## Ca2Ba2SiGeS8 (space group No. 6)
GW (G₀W₀@r2SCAN) results
theoretical band gap: 4.4 eV

## Nb4B2SnTe (space group No. 187), -2.4% strain applied along the [11-20] axis
DFT (PBEsol) results
DOS within ~0.2 eV of EF: 0.432 states/eV per atom
strain energy: 5.196 meV atom⁻¹
σ_uniaxial (tensile > 0): -4.647 GPa